Simulation summary

Task: estimate the r²SCAN ΔSCF result for the N–Li complex (N$_{O}$–Li$_{i}$) in monoclinic hafnium dioxide (P2$_{1}$/c) (charge 0, on the O site with 4 Hf at 2.14 to 2.25 Å, atom: Hf with 6 O at 2.10 to 2.28 Å, 1 N at 2.14 Å and 1 Li at 2.40 Å, 2.1 Å from the defect) (remark: such values missed their lab check, which had only other elements; the frozen core may make Hf's shifts 10 to 20% too large).
Answer: Hf 4f core-electron binding energy shift (ΔCEBE) relative to the pristine lattice -0.44 eV, Hf 4f initial-state CLS vs. defect-free bulk -0.30 eV and final-state contribution to the Hf 4f core-level shift relative to the perfect crystal -0.14 eV